Computed values

compound  system  functional  remark  axial ⁹¹Zr hyperfine coupling b (A∥ = a + 2b) [MHz]
monoclinic zirconia  complex formed by substitutional nitrogen on the oxygen site and an oxygen monovacancy, charge 0, spin 1/2, on the O site with 4 Zr at a mean 2.21 Å and the O site with 3 Zr at a mean 2.09 Å, about C1 symmetry, nucleus: Zr with 6 O at 2.08 to 2.28 Å and 1 N at 2.21 Å, 6.23 Å from the atom with the most spin  PBEsol on HSE06 geometries  hardly checked against measurements for such a metal; the orbital term is left out, and may be large; the isotropic part lacks core polarization  -0.98